We ran PBE on Ga₂B₃N₃As₂ (Cm, no. 8) and found that its minimum distance from B to its nearest neighbors is 1.511 Å and its maximum first-shell bond length around boron is 1.684 Å.

When m-Ni₄B₃ is calculated with PBE, the minimum distance from B to its nearest neighbors is 1.873 Å and the maximum first-shell bond length around boron is 2.137 Å.

When AlB₂N₃ (Cm, no. 8) is calculated with rev-vdW-DF2, the minimum distance from B to its nearest neighbors is 1.480 Å and the maximum first-shell bond length around boron is 1.490 Å.

When CuLi₃B₄C₄ (P2/m, no. 10) is calculated with PBE, the minimum distance from B to its nearest neighbors is 1.587 Å and the maximum first-shell bond length around boron is 1.601 Å.

When CoFe₃B₄ (Pm, no. 6) is calculated with PBEsol, the minimum distance from B to its nearest neighbors is 1.799 Å and the maximum first-shell bond length around boron is 1.805 Å.

We ran PBE on Ga2AlBAs4 (Pm) and found that its minimum distance from B to its nearest neighbors is 2.113 Å and its maximum first-shell bond length around boron is 2.253 Å.

We ran LDA on FeCoPt2B4 (Pm) and found that its minimum distance from B to its nearest neighbors is 1.804 Å and its maximum first-shell bond length around boron is 2.247 Å.

We ran PBE on Co₃FeB₄ (Pm, no. 6) and found that its minimum distance from B to its nearest neighbors is 1.828 Å and its maximum first-shell bond length around boron is 1.833 Å.

When NaBS2 (P21/c) is calculated with PBEsol, the minimum distance from B to its nearest neighbors is 1.785 Å and the maximum first-shell bond length around boron is 1.852 Å.

We ran PBEsol on B₆N₃AsP₂ (Cm, no. 8) and found that its minimum distance from B to its nearest neighbors is 1.559 Å and its maximum first-shell bond length around boron is 1.907 Å.

When AlBP2 (C2/m) is calculated with rev-vdW-DF2, the minimum distance from B to its nearest neighbors is 1.769 Å and the maximum first-shell bond length around boron is 2.129 Å.

When Ga3Al2BN6 (Cm) is calculated with PBEsol, the minimum distance from B to its nearest neighbors is 1.610 Å and the maximum first-shell bond length around boron is 1.781 Å.